Simulation summary

ZrCaLi₂S₄ in P2/m by r²SCAN => DOS effective mass md* of the conduction band 0.86 m₀, Nc at 300 K 2e+19 cm^-3, E_CB2 − E_CB1 1.44 eV, effective mass (holes) 1.0 m₀, DOS effective mass m*_DOS (holes) 3.2 m₀, Nv at 300 K 1.5e+20 cm^-3
AgLiGeO₃ in Pnma by r²SCAN => DOS effective mass md* of the conduction band 0.43 m₀, Nc at 300 K 7e+18 cm^-3, E_CB2 − E_CB1 0.77 eV, effective mass (holes) 1.7 m₀, DOS effective mass m*_DOS (holes) 5.9 m₀, Nv at 300 K 3.6e+20 cm^-3
U₂Cs₃O₇ in Cmcm by r²SCAN+U => DOS effective mass md* of the conduction band 32 m₀, Nc at 300 K 4.4e+21 cm^-3, energy of the next same-spin conduction band above the lowest conduction band 0.00 eV, energy separation to the opposite-spin conduction band minimum 0.03 eV, DOS effective mass m*_DOS (holes) 28 m₀, Nv at 300 K 3.7e+21 cm^-3
Ca(OH)Cl in P3m1 by r²SCAN+rVV10 => DOS effective mass md* of the conduction band 0.43 m₀, Nc at 300 K 7.1e+18 cm^-3, E_CB2 − E_CB1 1.35 eV, effective mass (holes) 1.9 m₀, DOS effective mass m*_DOS (holes) 3.9 m₀, Nv at 300 K 1.9e+20 cm^-3
cubic perovskite silver niobate by r²SCAN => DOS effective mass md* of the conduction band 1.8 m₀, Nc at 300 K 6.1e+19 cm^-3, E_CB2 − E_CB1 0.85 eV, effective mass (holes) 1.9 m₀, DOS effective mass m*_DOS (holes) 4.0 m₀, Nv at 300 K 2e+20 cm^-3
VCoKSe₃ in P2₁/m by r²SCAN => DOS effective mass md* of the conduction band 11 m₀, Nc at 300 K 9e+20 cm^-3, energy of the next same-spin conduction band above the lowest conduction band 0.00 eV, effective mass (holes) 4.1 m₀, DOS effective mass m*_DOS (holes) 6.9 m₀, Nv at 300 K 4.6e+20 cm^-3
germanium selenide (GeSe) in I4/m by r²SCAN+rVV10 => DOS effective mass md* of the conduction band 0.37 m₀, Nc at 300 K 5.6e+18 cm^-3, E_CB2 − E_CB1 0.77 eV, effective mass (holes) 0.92 m₀, DOS effective mass m*_DOS (holes) 5.3 m₀, Nv at 300 K 3.1e+20 cm^-3
VNa₅O₄F₂ in Amm2 by r²SCAN => DOS effective mass md* of the conduction band 8.3 m₀, Nc at 300 K 6e+20 cm^-3, E_CB2 − E_CB1 0.00 eV, effective mass (holes) 4.0 m₀, DOS effective mass m*_DOS (holes) 7.1 m₀, Nv at 300 K 4.7e+20 cm^-3
VNaCl₄ in C2/c by r²SCAN+U+rVV10 => DOS effective mass md* of the conduction band 3.5 m₀, Nc at 300 K 1.6e+20 cm^-3, energy of the next same-spin conduction band above the lowest conduction band 0.00 eV, energy separation to the opposite-spin conduction band minimum 1.20 eV, effective mass (holes) 3.0 m₀, DOS effective mass m*_DOS (holes) 1.9 m₀
NpCsBr₆ in C2/c by r²SCAN+rVV10 => DOS effective mass md* of the conduction band 2.3 m₀, Nc at 300 K 8.8e+19 cm^-3, energy of the next same-spin conduction band above the lowest conduction band 0.01 eV, energy separation to the opposite-spin conduction band minimum 0.97 eV, effective mass (holes) 9.8 m₀, DOS effective mass m*_DOS (holes) 4.7 m₀
WLaRa₂O₆ in R3̄m by r²SCAN+U => DOS effective mass md* of the conduction band 2.6 m₀, Nc at 300 K 1.1e+20 cm^-3, energy of the next same-spin conduction band above the lowest conduction band 0.00 eV, effective mass (holes) 4.0 m₀, DOS effective mass m*_DOS (holes) 6.2 m₀, Nv at 300 K 3.9e+20 cm^-3
PbAtF in P4/nmm by r²SCAN+rVV10 => DOS effective mass md* of the conduction band 0.44 m₀, Nc at 300 K 7.3e+18 cm^-3, E_CB2 − E_CB1 1.26 eV, effective mass (holes) 0.80 m₀, DOS effective mass m*_DOS (holes) 0.77 m₀, Nv at 300 K 1.7e+19 cm^-3